First-principles data

CoCuAl3 [R3m], (11-20) surface, 8.2 Å film
functional: PBEsol
average nearest-neighbor distance ⟨d_NN⟩: 2.452 Å
film thickness (nucleus to nucleus): 7.047 Å
minimum distance between any two atoms: 2.272 Å

V3Rh7, (100) thin film, around 13 Å thick, {110} surface in the parent cubic setting, substitutional Au on the outermost Rh sites
functional: PBEsol
average nearest-neighbor distance ⟨d_NN⟩: 2.523 Å
thickness between the outermost atoms: 12.18 Å
nearest-neighbor distance between a substituted site and the rest of the film: 2.660 Å

SrRuP (1 0 0) [P4/nmm, tetragonal], 8.0 Å thick layer
functional: r²SCAN
average nearest-neighbor distance ⟨d_NN⟩: 2.582 Å
film thickness (nucleus to nucleus): 6.188 Å
minimum distance between any two atoms: 2.280 Å

MgPdF4 (0 1 0) [Cmmm, orthorhombic], 6.7 Å thick layer
functional: r²SCAN
average nearest-neighbor distance ⟨d_NN⟩: 2.073 Å
film thickness (nucleus to nucleus): 5.844 Å
minimum distance between any two atoms: 1.990 Å